Calculated properties

Compound, System, Functional, Remark, Result
gas-phase reaction SiMe3(NHiPr) → SiHMe3 + HN=CMe2, -, PBE0-D3(BJ), -, magnitude of the imaginary frequency at the transition state 654 cm⁻¹; d(C-H) of the breaking bond in the transition state 1.475 Å; d(Si-N) of the breaking bond in the transition state 2.169 Å; Si···H separation in the TS structure for the nascent bond 1.629 Å
AlCl3F* → AlCl2F* + Cl* step on the Al-terminated γ-TiAl(110) slab, -, RPBE//rev-vdW-DF2, -, activation energy from the adsorbed reactant 0.00 eV
"polar orthorhombic (Pca21) HfO2 with Al on 12.5% of the cation sites and compensating vacancies on 3.12% of the O sites, with the dopants filling adjacent cation planes in turn, normal to the polar phase's b axis", "stress-free, Hf28Al4O62 cell", DFT (PBEsol), not checked against measurements, ⟨ε∞⟩ 4.90
amorphous In-Zn oxide (In:Zn = 1:1), "O atom (bonded to 1 In and 2 Zn at 1.94 to 2.08 Å), defect-free, quenched sample 2", HSE06 on r2SCAN geometries, such values missed their lab check; a learned potential made the glass, oxygen-17 quadrupolar coupling C_Q 3.48 MHz
Cu substituting for Rh at the Σ3 (112)[1-10] symmetric tilt grain boundary in RhAl with the CsCl structure, one solute atom per 0.87 nm², RPBE, not checked against measurements, energy change on moving the solute from a substitutional site in bulk RhAl to the most stable segregation site -0.68 eV
anatase (TiO2), "ruthenium on the titanium site, with the pure elements as reservoirs", hybrid DFT (HSE06), a hybrid suits this metal reservoir poorly; not checked against measurements, defect formation energy at mid-gap 6.83 eV; defect charge state q (EF at midgap) 1 e; defect formation energy of the +4 charge state for EF at the valence band edge 2.78 eV; defect formation energy of the +3 charge state for EF at the valence band edge 3.20 eV; defect formation energy of the +2 charge state for EF at the valence band edge 4.08 eV; defect formation energy of the +1 charge state for EF at the valence band edge 4.99 eV
gas-phase dissociative ionization e⁻ + GaMe(iBu) → GaMe⁺ + iBu + 2 e⁻, -, ωB97M-V//ωB97X-D3(BJ), not checked against measurements, thermodynamic threshold (T = 0 K) 9.05 eV
clean GaN(10-10), "band of the bend of NH bonded to three Ga (2 modes per cell) at the reacting site after the step H2O(g) → OH* + H* (at two bonded surface atoms (bare Ga and bare N)), 1.3 nm² cell", rev-vdW-DF2, not checked against measurements; the product may have lower forms, IR intensity per cell from the dynamic dipole normal to the surface 15 km/mol